Compound; System; Method; Remark; Core-level Zr 3d5/2 binding-energy shift (relative to the substrate's own line) [eV]
OH-terminated m-ZrO2(-111) (4.5 bridging OH nm⁻²); "surface Zr atom (bonded to 8 O; 1.9 Å below the adsorbate-free surface's top heavy atom) beside intact adsorbed CF3COOH, coverage 0.75 per nm²"; PBEsol ΔSCF on r2SCAN+rVV10 geometries; "its lab check passed, but had no case like this; at best metastable, as a reacted form is lower; a bond of the surface opens; less sure for a transition metal in a compound"; 0.19